1. Y2ZrN3(10-13) surface [P-3m1]: r2SCAN meta-GGA γ_surf 1.62 J/m2
2. Al7ZrTi8N16 [P-1], (10-3) surface: r2SCAN meta-GGA γ_surf 1.52 J/m2
3. V2P4S13 [P-1], (100) surface: r2SCAN+rVV10 γ_surf 0.26 J/m2
4. Rb2MgV2O7(101) surface [P-421m]: r2SCAN+U γ_surf 0.47 J/m2
5. Co19Si8B4(10-1) surface [C2]: r2SCAN meta-GGA γ_surf 2.31 J/m2
6. Nb6Fe7 μ phase(10-14) surface: r2SCAN meta-GGA γ_surf 2.74 J/m2
7. KMnPO4·H2O(120) surface [Pmn21]: r2SCAN+U+rVV10 γ_surf 0.60 J/m2
8. RaMn2P2(001) surface [I4/mmm], NM calculation: r2SCAN meta-GGA γ_surf 0.68 J/m2
9. WAl4(010) surface [Cm]: r2SCAN meta-GGA γ_surf 1.61 J/m2
10. ZrOTe(001) surface [P4/nmm]: r2SCAN+D4 γ_surf 0.13 J/m2
11. Cu7AuGa8O16(010) surface [C2/m]: r2SCAN meta-GGA γ_surf 1.09 J/m2
12. tetragonal MnV2O4(211) surface [I41/amd]: r2SCAN meta-GGA (remark: may be polar) γ_surf 1.52 J/m2
13. ScFeAl(111) surface [Amm2]: r2SCAN meta-GGA γ_surf 1.82 J/m2
14. Ag2HgSe2(011) surface [P21/c]: r2SCAN+rVV10 γ_surf 0.42 J/m2
15. SrCd2Sb2(10-12) surface [P-3m1]: r2SCAN+rVV10 γ_surf 0.61 J/m2
16. half-Heusler YbNiBi(310) surface: r2SCAN+rVV10 γ_surf 1.31 J/m2
17. Rb8Na16TaSb7Se32 [I-42m], (101) surface: r2SCAN meta-GGA γ_surf 0.26 J/m2
18. BaSrO2(10-17) surface [R-3m]: r2SCAN+rVV10 γ_surf 0.82 J/m2
19. Pt15AlSn4(113) surface [P4/mmm]: r2SCAN meta-GGA γ_surf 1.58 J/m2
20. Na3NbO4 [C2/m], (31-1) surface: r2SCAN+rVV10 γ_surf 0.97 J/m2
21. SnGe3(112) surface [P-4m2]: r2SCAN+rVV10 γ_surf 1.07 J/m2
22. Ba2GeO4(001) surface [I4/mmm]: r2SCAN+U γ_surf 0.38 J/m2
23. SiBr2Cl2 [P21/c], (102) surface: r2SCAN+rVV10 γ_surf 0.09 J/m2
24. hexagonal NbB2(11-22) surface: r2SCAN meta-GGA γ_surf 2.01 J/m2